{"formula": "polar orthorhombic (Pca21) HfO2 with Sc on 6.25% of the cation sites and compensating vacancies on 1.56% of the O sites", "case": "clamped to the polar phase's (111) plane at +3% biaxial strain, in its own lowest orientation, one quasi-random Hf30Sc2O63 cell", "xc": "r2SCAN+rVV10", "effective coordination number of Sc": 5.9, "average bond distance of Sc to its bonded neighbors [angstrom]": 2.138, "effective coordination number of Hf": 6.5, "average bond distance of Hf to its bonded neighbors [angstrom]": 2.137, "effective coordination number of O": 3.3, "average bond distance of O to its bonded neighbors [angstrom]": 2.139}